r2SCAN gives a neutral Hf-site vacancy (V_Hf) in Pd2PtHf (space group Cmcm) (32-atom supercell) (remark: doubtful: the average over energy may be far from the value at the Fermi level itself, and can even change the other way) a density of electronic states g(E) within roughly 0.4 eV on either side of the Fermi level of 0.423 states/eV per atom.
HSE06 gives a (100)-oriented RbCl3 surface (space group P-1) (22.0 Å thick film) an E_vac − E_VBM of 7.67 eV.
HSE06 gives CdRb2F2Cl2 (space group I4/mmm) a unit-cell edge length a of 4.616 Å, a cell length c of 16.06 Å, a ρ_calc of 3.807 g/cm³, an avg. NN distance rNN of 2.602 Å and a minimum atomic pair distance r_min of 2.308 Å.
MS1 gives a (100)-oriented Al2Pt2Ba surface (space group P4/nmm) (8.9 Å thick film) (remark: doubtful: it includes the strain energy of another functional's geometry) an E_surf of 0.89 J m-2.
PBEsol predicts that Ce substituting for Gd in Gd2BiO2 (space group I4/mmm) (10% Ce) has a unit-cell edge length a of 3.883 Å, a cell length c of 13.32 Å, an average distance from the impurity site to the 4 nearest atoms of 2.245 Å and a relative change in volume per atom of -0.667 %.
PBEsol predicts that a (110)-oriented Bi2CaO4 surface (space group Fdd2) (8.2 Å thick film) has an electron affinity of 2.17 eV.
mBEEF gives a (10-10)-oriented Al5Ag surface (space group P-3m1) (7.4 Å thick film) a work function of 4.36 eV.
PBEsol predicts that a (010)-oriented CoFe2Mn2 surface (space group Fmmm) (3.9 Å thick film) has an avg. NN distance rNN of 2.271 Å, a slab thickness between the outermost nuclei of 2.018 Å and a minimum atomic pair distance r_min of 2.079 Å.